{"formula": "trigonal Te", "sg": "P3121", "xc": "vdW-DF2", "computed band gap [eV]": 0.51, "measured": "band gap 0.33 eV (hexagonal)"}
{"formula": "Zr₆RuCl₁₅", "sg": "Im-3m, #229", "xc": "DFT-HSE06", "computed band gap [eV]": 0.15}